Formula & Symmetry & Method & Result \\
\hline
WAsSe$_{4}$ & No. 88 & DFT-PBEsol & density ρ 7.414 g/cc; average distance from each atom to its closest neighbor 2.564 angstrom; a 6.491 angstrom; length of lattice vector c 12.22 angstrom; mean radius of the first coordination shell around the selenium site 2.560 angstrom \\
CuAgAsS$_{3}$ & No. 9 & DFT-PBE & density ρ 4.561 g/cc; average distance from each atom to its closest neighbor 2.324 angstrom; a 6.658 angstrom; b lattice parameter 11.03 angstrom; length of lattice vector c 7.521 angstrom; interaxial angle β in the conventional cell 115.4 ° \\
Al$_{3}$Sc$_{2}$BN$_{6}$ & No. 8 & DFT-PBE & density ρ 3.369 g/cc; average distance from each atom to its closest neighbor 1.828 angstrom; a 11.22 angstrom; b lattice parameter 3.174 angstrom; length of lattice vector c 7.480 angstrom; interaxial angle β in the conventional cell 100.4 ° \\
Ti$_{2}$GeO$_{6}$ & No. 5 & DFT-PBE & density ρ 2.679 g/cc; average distance from each atom to its closest neighbor 1.784 angstrom; a 9.505 angstrom; b lattice parameter 5.659 angstrom; length of lattice vector c 6.094 angstrom; interaxial angle β in the conventional cell 91.47 ° \\